Simulation summary

## intermetallic CoNiAl2 in P2_1, no. 4
PET-OMat-S (machine-learned potential) results
remark: without LO-TO splitting
ω_max(Γ): 396 cm⁻¹

## Ga2AlAsSb2 in P3m1
PBEsol results
remark: without LO-TO splitting
ω_max(Γ): 352 cm⁻¹

## InSbSeTe2 in R3m
PET-OMAD-S+D3(BJ) (machine-learned potential) results
remark: without LO-TO splitting
ω_max(Γ): 183 cm⁻¹

## intermetallic NiZnGaBi in P3m1, no. 156
SevenNet-l3i5 (machine-learned potential) results
remark: without LO-TO splitting
ω_max(Γ): 218 cm⁻¹

## WGeSi in C2/m, no. 12
PET-OMAD-S (machine-learned potential) results
remark: without LO-TO splitting
ω_max(Γ): 391 cm⁻¹

## intermetallic PtCuAl4 in R-3m, no. 166
PET-OMAD-S (machine-learned potential) results
remark: without LO-TO splitting
ω_max(Γ): 292 cm⁻¹

## Nb3MoCN2 in I4mm
PET-OMat-S (machine-learned potential) results
remark: without LO-TO splitting
ω_max(Γ): 646 cm⁻¹

## MoSi3C4 in P3m1, no. 156
PET-OMAD-S (machine-learned potential) results
remark: without LO-TO splitting
ω_max(Γ): 840 cm⁻¹

## Hf2ZrS6 (hafnium zirconium sulfide) in C2/m, no. 12
PBE+D3(BJ) results
remark: without LO-TO splitting
ω_max(Γ): 335 cm⁻¹

## ordered W0.5Mo0.5S1.25Te0.75 in Cm, no. 8
PET-OMat-S+D3(BJ) (machine-learned potential) results
remark: without LO-TO splitting
ω_max(Γ): 421 cm⁻¹

## FeCo2Ni2 in I4/mmm
MEAM (force field) results
remark: without LO-TO splitting
ω_max(Γ): 418 cm⁻¹

## ordered In0.4Al0.6P0.2As0.8 in Imm2, no. 44
PBEsol results
remark: without LO-TO splitting
ω_max(Γ): 393 cm⁻¹

## ordered Hf0.5Zr0.5TiN in Cmmm, no. 65
PBEsol results
remark: without LO-TO splitting
ω_max(Γ): 606 cm⁻¹

## Pb4SnSeTe4 in R3m, no. 160
PET-OMAD-S (machine-learned potential) results
remark: without LO-TO splitting
ω_max(Γ): 137 cm⁻¹

## CrNiTe2 (chromium nickel telluride) in Imm2, no. 44
SevenNet-l3i5 (machine-learned potential) results
remark: without LO-TO splitting
ω_max(Γ): 209 cm⁻¹

## Ga6TeSe5 in Cm, no. 8
SevenNet-l3i5+D3(BJ) (machine-learned potential) results
remark: without LO-TO splitting
ω_max(Γ): 277 cm⁻¹

## MoSeTe in R3m, no. 160
PBE+D3(BJ) results
remark: without LO-TO splitting
ω_max(Γ): 318 cm⁻¹

## ordered InAs0.6Sb0.4 in R3m, no. 160
MACE-MPA-0+D3(BJ) (machine-learned potential) results
remark: without LO-TO splitting
ω_max(Γ): 213 cm⁻¹

## ordered Ga0.2Al0.8As0.2Sb0.8 in P1, no. 1
PBE results
remark: doubtful: it relaxed to a cell whose proportions differ from the given one's by over 8%; without LO-TO splitting
ω_max(Γ): 327 cm⁻¹

## Mo3MnAl2 in P4mm
PBEsol results
remark: without LO-TO splitting
ω_max(Γ): 355 cm⁻¹

## InCu3O2 (indium copper oxide) in R-3m, no. 166
PBE results
remark: without LO-TO splitting
ω_max(Γ): 594 cm⁻¹

## intermetallic CoNi6 in C2/m, no. 12
PET-OMat-S (machine-learned potential) results
remark: without LO-TO splitting
ω_max(Γ): 281 cm⁻¹

## ordered Ta0.5Nb0.5As0.5P0.5 in Imm2, no. 44
PET-OMat-S (machine-learned potential) results
remark: without LO-TO splitting
ω_max(Γ): 368 cm⁻¹

## FeCoSi4 (iron cobalt silicide) in R-3m, no. 166
SevenNet-l3i5 (machine-learned potential) results
remark: without LO-TO splitting
ω_max(Γ): 357 cm⁻¹

## In2ClBr in Amm2
rev-vdW-DF2 results
remark: without LO-TO splitting
ω_max(Γ): 113 cm⁻¹

## Hf3Co2Ge3 (hafnium cobalt germanide) in Cmcm, no. 63
SevenNet-l3i5 (machine-learned potential) results
remark: without LO-TO splitting
ω_max(Γ): 280 cm⁻¹

## intermetallic GaPb2Sn2 in P2/c, no. 13
PET-OMat-S (machine-learned potential) results
remark: without LO-TO splitting
ω_max(Γ): 138 cm⁻¹

## TaGa2Al in I-4m2
PET-OMat-S (machine-learned potential) results
remark: without LO-TO splitting
ω_max(Γ): 283 cm⁻¹

## intermetallic SrLa in P-6m2, no. 187
PET-MAD-S 1.6 (machine-learned potential) results
remark: without LO-TO splitting
ω_max(Γ): 103 cm⁻¹

## In2AlAs2Sb in P3m1, no. 156
PBEsol results
remark: without LO-TO splitting
ω_max(Γ): 341 cm⁻¹

## ScZnAlO4 (scandium zinc aluminum oxide) in R3m, no. 160
PBEsol results
remark: without LO-TO splitting
ω_max(Γ): 777 cm⁻¹

## intermetallic V2FePd in P4/mmm, no. 123
PET-OMat-S (machine-learned potential) results
remark: without LO-TO splitting
ω_max(Γ): 297 cm⁻¹